DFT results

HISS run on C on O's site near the interface of amorphous HfO2 on amorphous In2O3, 6.4 Å into the amorphous In2O3 from interface 1 (remark: one site in one model; shallow levels aren't counted; includes a wider rearrangement of the stack; a lower state of another sort isn't counted) finished: stable charge across the gap of amorphous In2O3 = 6 e